First-principles data

Q: What does r2SCAN+rVV10 give for BiSbSe2I2 (P21/m)?
A: The net magnetic moment μ is 0.0 μB/atom.

Q: What does r²SCAN give for BiTaOF6 (#67)?
A: The net magnetic moment μ is 0.0 μB/atom.

Q: What does GGA-PBEsol give for SrPbLaF7 (#8)?
A: The net magnetic moment μ is 0.0 μB/atom.

Q: What does r²SCAN give for TaNb (#67)?
A: The net magnetic moment μ is 0.0 μB/atom.